First-principles data

compound, case, method, result
"titanium-doped Hf0.5Zr0.5O2, antipolar orthorhombic phase (Pbca), dopant concentration 6.25% of cation sites", "on a (001) polar-phase template at +3% epitaxial strain, in its own energetically favored orientation, one Hf15Zr15Ti2O64 quasirandom configuration", r²SCAN+rVV10, mean Bader charge of Ti 2.34 e; mean Bader charge of Hf 2.73 e; mean Bader charge of Zr 2.69 e; mean Bader charge of O -1.34 e
"titanium-doped ZrO2, antipolar orthorhombic phase (Pbca), dopant concentration 6.25% of cation sites", "on a (001) polar-phase template at -1% epitaxial strain, in its own energetically favored orientation, one Zr30Ti2O64 quasirandom configuration", r²SCAN+rVV10, mean Bader charge of Ti 2.36 e; mean Bader charge of Zr 2.69 e; mean Bader charge of O -1.33 e